Within PBEsol+D3(BJ), MgSiAsP (space group I212121) (1 + 1 superlattice) (remark: doubtful: it includes the strain energy of another functional's geometry) is found to have a ΔE_f of -0.31 eV atom⁻¹.
Within r2SCAN+rVV10, MnSeS (space group P3m1) (3 + 3 superlattice) is found to have an average volume per atom of 19.6 Å³ per atom.
Mg2TaPt3 (space group P4/mmm) was studied in DFT-PBEsol, where its theoretical band gap E_g equals 0.00 eV.
the Ru-Ni-Pt-Au compound Ru2NiPt8Au (space group Pmm2) (superlattice period 2 + 2) was studied in DFT-PBEsol, where its ΔE_f equals 0.09 eV atom⁻¹.
Pd3S (space group Cmcm) was studied in r2SCAN+SOC, where its average volume per atom equals 15.8 Å³ per atom.
Within r2SCAN+D3(BJ), an atomically thin sheet of Co2AsTe2 (two monolayers stacked with a 180° twist, tellurium above tellurium) is found to have a lattice parameter a of 3.588 Å, a mean nearest-neighbor separation of 2.451 Å, a thickness excluding van der Waals radii of 14.68 Å and a vertical separation of the two layer centers of 9.367 Å.
Within DFT-r2SCAN, Ba4CuAuAs2 (barium copper gold arsenide) (space group P4/nmm) (superlattice period 2 + 2) is found to have a theoretical band gap E_g of 0.65 eV.
Within DFT-PBEsol, the Sr-Ag-Hg-Bi compound Sr2AgHgBi2 (space group P3m1) (superlattice period 1 + 1) (remark: doubtful) is found to have a lattice parameter c of 8.206 Å.
the Cu-Ir-Al compound CuIrAl4 (space group Pmmn) (superlattice period 2 + 2) was studied in PET-OMAD-S (machine-learned potential), where its ΔE_f equals -0.39 eV atom⁻¹.
Within PBEsol+SOC, Cr2As (chromium arsenide) (space group Fm-3m) (remark: not the ground state) is found to have a theoretical band gap E_g of 0.00 eV.
Within DFT (LDA), the V-Pd-Pt compound VPdPt (space group Pmmm) (superlattice period 1 + 1) is found to have an average volume per atom of 13.7 Å³ per atom.
Ti2CdAu (space group P4mm) (1 + 1 superlattice) was studied in BLYP (remark: doubtful: it includes the strain energy of another functional's geometry), where its ΔE_f equals -0.19 eV atom⁻¹.